Computed values

tetradymite (Bi2Te2S) in R-3m, no. 166 by r²SCAN+rVV10 => electric field gradient Vzz at Bi -0.81 ×10²¹ V/m², absolute value of eQV_zz/h at the bismuth nucleus 8.22 MHz, highest ν_NQR(Bi) 1.37 MHz, electric field gradient Vzz at Te -1.10 ×10²¹ V/m², η of the EFG at Te 0.00
Ba2AuSn2 in C2/m, 197Au Mössbauer spectrum by r²SCAN => ΔEQ(Au) 4.23 mm/s, electric field gradient Vzz at Au 39.6 ×10²¹ V/m², η of the EFG at Au 0.21
SrCaAg in I4mm, no. 107 by r²SCAN => N_4d(EF) of Sr in states/(eV·Sr atom) 0.75, N_3d(EF) of Ca in states/(eV·Ca atom) 0.55, N_4d(EF) of Ag in states/(eV·Ag atom) 0.026
CrON in C2/m, no. 12 by r²SCAN => electron effective mass in a direction tilted 18 degrees from the a axis 2.3 m_0, me* along b 2.4 m_0, electron m* at 18° relative to the a–b plane normal 6.6 m_0
Y5Si2Bi in I4/mcm, neutral Bi vacancy, Bi-rich by r²SCAN (remark: ends as Si on Bi's site, 4.5 Å from a vacancy of Si) => change in total magnetic moment 0.6 μ_B
TcIr in P-6m2, no. 187 by r²SCAN => electric field gradient Vzz at Ir -7.40 ×10²¹ V/m², η of the EFG at Ir 0.00, absolute value of eQV_zz/h at the iridium nucleus 146 MHz, highest ν_NQR(Ir) 73.0 MHz
SrAl2As2O7 in R32, no. 155 by r²SCAN => rms vibrational amplitude of strontium along a single axis at T = 298 K 0.100 Å, rms vibrational amplitude of aluminum along a single axis at T = 298 K 0.087 Å, rms vibrational amplitude of arsenic along a single axis at T = 298 K 0.090 Å, rms vibrational amplitude of oxygen along a single axis at T = 298 K 0.111 Å
WMnCoIr in Pmmm by r²SCAN => absolute value of eQV_zz/h at the iridium nucleus 161 MHz, highest ν_NQR(Ir) 87.1 MHz
SiO2(001) [P4_12_12]/CaPtO3(110) [Cmcm] by r²SCAN+rVV10 => interfacial work of separation 2.34 J m⁻², minimum atom–atom distance between film and substrate 1.61 Å, interfacial dipole 0.17 eV
FePd5Pt6 in Immm by r²SCAN+SOC => Fe orbital moment for magnetization along the b axis 0.081 μ_B, Fe orbital moment for magnetization along the a axis 0.090 μ_B
La4N2Se3 in C2/c, no. 15, As on the Se site, Wyckoff position 8f (0.12, 0.13, 0.54), at the chemical potential limit most favorable to the defect by r²SCAN+rVV10 with HSE06 band edges => energy of formation for net charge 0 with the electron chemical potential at the VBM 1.29 eV
Sr3BN3 in P4/mmm, no. 123, B self-interstitial by HSE (remark: further charges may be stable) => (3+/2+) defect level above the top of the valence band 1.22 eV, (3+/2+) defect level below the bottom of the conduction band 0.11 eV, (2+/+) defect level above the top of the valence band 1.28 eV, (2+/+) defect level below the bottom of the conduction band 0.05 eV, (+/0) defect level above the top of the valence band 1.31 eV, donor ionization energy (+/0) 0.01 eV
RaAc2MnS5 in I4/mcm, no. 140 by r²SCAN+SOC => orbital moment of Mn for c-axis magnetisation 0.007 μ_B, Mn orbital moment for magnetization along the a axis 0.008 μ_B
GaAlSe3 in Cmc2_1, no. 36 by r²SCAN+rVV10 and r²SCAN => hole effective mass including the polaron correction 1.4 m_0
interface between Ti2Cu3 and AlGaSb2(001) by r²SCAN with HSE06 band edges (remark: this method failed its lab check) => Schottky barrier height for electrons 0.02 eV, Schottky barrier height for holes 0.83 eV
BAs(111)B [F-43m]/BeS(111)A [F-43m], lattice match 4 by r²SCAN+rVV10 => interfacial dipole -0.15 eV